Computed values

Mg₃Cd₃S₄Se₂ (space group P3m1, #156), (0001)-plane biaxial strain: -3% | GLLB-SC | average electron effective mass: 0.24 m_e
Ba4Zr3O10 (space group I4/mmm) | DFT-r2SCAN | average electron effective mass: 0.54 m_e
SrHfP₂O₈ (space group P3̄, #147) | DFT (LDA) | average electron effective mass: 0.63 m_e
Kr (space group P6₃/mmc, #194), pressure: 1.5 GPa | TASK | average electron effective mass: 0.45 m_e [lab value: Kr (solid, Fm-3m) at ambient pressure: electron mass 0.5 m_e (from Wannier series of methyl iodide impurity, impurity absorption spectra)]
YScO4 (space group Cm), +0.5% biaxial strain in the (001) plane | DFT-PBEsol (remark: doubtful) | average electron effective mass: 4.71 m_e
BaNa₂GeSSe₃ (space group Cmm2, #35) | DFT-r2SCAN | average electron effective mass: 0.49 m_e
2H-ZnSe, -3% [112̄0] uniaxial strain | DFT-HSE06 | average electron effective mass: 0.13 m_e [lab value: unstrained ZnSe (cubic, F-43m): electron mass 0.16 m_e]
COTe (space group R3m, #160), pressure: 1 GPa | r2SCAN+D3(BJ) | average electron effective mass: 0.91 m_e
BaCdTiSe₄ (space group P2₁/m, #11), same cell size and shape as BaSrTiSe₄ | DFT-r2SCAN (remark: doubtful: a control may not isolate what it is meant to, or may not be quite as described) | average electron effective mass: 1.02 m_e
Mg₃Y₂O₆ (space group R3m, #160) | DFT-r2SCAN (remark: doubtful) | average electron effective mass: 0.69 m_e
SiSe₂ (space group P3̄m1, #164), (0001) in-plane biaxial strain of +2.25%, no out-of-plane cell relaxation | PBEsol+D3(BJ) | average electron effective mass: 0.34 m_e
C₇H₃ClN₂O₂ (space group P1̄, #2), pressure: 6 GPa | rVV10 (remark: doubtful) | average electron effective mass: 4.32 m_e
C₁₀H₆S₂ (space group P1̄, #2), same cell size and shape as C₁₀H₆Se₂ | r2SCAN+D3(BJ) | average electron effective mass: 1.75 m_e
CaAl₂Te₄ (space group I422, #97), (110) in-plane biaxial strain of +3%, no out-of-plane cell relaxation | DFT-r2SCAN | average electron effective mass: 0.33 m_e
Cs₂UO₄ (space group Cmmm, #65) | AM05 (remark: doubtful) | average electron effective mass: 5.73 m_e
CsPo (space group Pbam, #55), (001)-plane biaxial strain: +1% | DFT-r2SCAN | average electron effective mass: 0.78 m_e
C₅H₅BrClN (space group Pca2₁, #29), pressure: 0.5 GPa | HISS | average electron effective mass: 2.68 m_e
C₁₃H₉BrN₂O₂Se (space group P2₁/c, #14) | DFT (LDA) | average electron effective mass: 5.16 m_e
Sr₄CaS₅ (space group I4/mmm, #139) | DFT-r2SCAN (remark: doubtful) | average electron effective mass: 0.42 m_e
CaB₂O₄ (space group Cccm, #66) | DFT-PBEsol | average electron effective mass: 1.14 m_e
AgBSe₂ (space group I4̄2d, #122) | EV93 | average electron effective mass: 0.41 m_e
Ba₂ScBiSn₂O₉ (space group Cmmm, #65) | DFT-PBEsol | average electron effective mass: 0.57 m_e
C₄H₈N₃O₄As (space group P1, #1), same cell size and shape as C₄H₈N₃O₄P | r2SCAN+D3(BJ) (remark: doubtful: two programs disagree under rVV10) | average electron effective mass: 5.00 m_e
CsHgSbCl₆ (space group P312, #149) | DFT-PBEsol | average electron effective mass: 1.17 m_e